Simulation summary

Calculations on trigonal HfTaNbC$_3$ [P3m1] ((11-20) plane strained biaxially by +2.4%, remaining dimensions unchanged) with HSEsol+SOC yield a calculated bandgap of 0.00 eV.
Calculations on orthorhombic Fe$_2$NiPd [Cmmm] with PBEsol+SOC yield a calculated bandgap of 0.00 eV.
With DD-r²SCANH, we obtain for trigonal Sc$_2$AlF$_9$ [P-3m1] ((0001) plane strained biaxially by -1.6%) a calculated bandgap of 13.42 eV.
Calculations on tetragonal Ba$_3$Ga$_2$O$_6$ [I4/mmm] (in the Sr$_3$Ga$_2$O$_6$ lattice) with r²SCANh yield a calculated bandgap of 2.76 eV.